First-principles data

When BaRhBiSb in Cmcm is calculated with r2SCAN+rVV10, the bismuth 6p occupation number per atom is 3.4, the DOS-weighted average of E − E_F over occupied Bi 6p states is -3.08 eV, the antimony 5s occupation number per atom is 1.7, the DOS-weighted average of E − E_F over occupied Sb 5s states is -9.39 eV, the antimony 5p occupation number per atom is 3.8 and the DOS-weighted average of E − E_F over occupied Sb 5p states is -2.72 eV.
When YFe2Ga3 in Cmcm is calculated with r²SCAN, the gallium 4p occupation number per atom is 2.4 and the DOS-weighted average of E − E_F over occupied Ga 4p states is -3.48 eV.
When Al2MgY2 in P4/mbm is calculated with r²SCAN, the yttrium 4d occupation number per atom is 2.2, the DOS-weighted average of E − E_F over occupied Y 4d states is -1.37 eV, the aluminum 3p occupation number per atom is 2.6 and the DOS-weighted average of E − E_F over occupied Al 3p states is -1.79 eV.
When Pd2Co2AsP in P4mm is calculated with r²SCAN, the cobalt 3d occupation number per atom is 8.0, the DOS-weighted average of E − E_F over occupied Co 3d states is -2.29 eV, the palladium 4d occupation number per atom is 9.2, the DOS-weighted average of E − E_F over occupied Pd 4d states is -3.55 eV, the arsenic 4s occupation number per atom is 1.6 and the DOS-weighted average of E − E_F over occupied As 4s states is -12.73 eV.
When Pd13Y3B2 in P6/mmm is calculated with r²SCAN, the yttrium 4d occupation number per atom is 1.7, the DOS-weighted average of E − E_F over occupied Y 4d states is -2.76 eV, the palladium 4d occupation number per atom is 9.3, the DOS-weighted average of E − E_F over occupied Pd 4d states is -3.04 eV, the boron 2p occupation number per atom is 2.4 and the DOS-weighted average of E − E_F over occupied B 2p states is -4.89 eV.
When calcium tantalum oxynitride in Pmc21 is calculated with r²SCAN, the tantalum 5d occupation number per atom is 2.5, the band center ε_5d − E_VBM of occupied Ta states is -4.13 eV, the oxygen 2p occupation number per atom is 5.1, the band center ε_2p − E_VBM of occupied O states is -3.56 eV, the nitrogen 2p occupation number per atom is 4.3 and the band center ε_2p − E_VBM of occupied N states is -2.18 eV.
When CuMgSi in P4/nmm is calculated with r²SCAN, the copper 3d occupation number per atom is 9.7, the DOS-weighted average of E − E_F over occupied Cu 3d states is -3.84 eV, the silicon 3p occupation number per atom is 3.9 and the DOS-weighted average of E − E_F over occupied Si 3p states is -3.09 eV.
When Co2LiTeO6 in P1 is calculated with r2SCAN+U, the cobalt 3d occupation number per atom is 7.0, the band center ε_3d − E_VBM of occupied Co states is -3.68 eV, the tellurium 5s occupation number per atom is 0.7, the band center ε_5s − E_VBM of occupied Te states is -10.15 eV, the tellurium 5p occupation number per atom is 1.2 and the band center ε_5p − E_VBM of occupied Te states is -6.07 eV.
We ran r²SCAN on Pd5La2Si3 in Cmc21 and found that its silicon 3p occupation number per atom is 2.8 and its DOS-weighted average of E − E_F over occupied Si 3p states is -3.26 eV.
When La2BiCuSe5 in Cmc21 is calculated with r2SCAN+rVV10, the lanthanum 5d occupation number per atom is 1.8, the lanthanum 4f occupation number per atom is 0.2, the band center ε_4f − E_VBM of occupied La states is -1.98 eV, the bismuth 6s occupation number per atom is 1.9, the band center ε_6s − E_VBM of occupied Bi states is -10.80 eV and the bismuth 6p occupation number per atom is 2.3.
When Al5ZnNi4 in P4/mmm is calculated with r²SCAN, the nickel 3d occupation number per atom is 9.0, the DOS-weighted average of E − E_F over occupied Ni 3d states is -2.52 eV, the zinc 3d occupation number per atom is 9.9, the DOS-weighted average of E − E_F over occupied Zn 3d states is -8.53 eV, the aluminum 3p occupation number per atom is 2.5 and the DOS-weighted average of E − E_F over occupied Al 3p states is -4.76 eV.
When SnYF7 in P21/c is calculated with r²SCAN, the yttrium 4d occupation number per atom is 0.9, the band center ε_4d − E_VBM of occupied Y states is -2.24 eV, the tin 5s occupation number per atom is 0.5, the band center ε_5s − E_VBM of occupied Sn states is -5.64 eV, the tin 5p occupation number per atom is 0.6 and the band center ε_5p − E_VBM of occupied Sn states is -3.28 eV.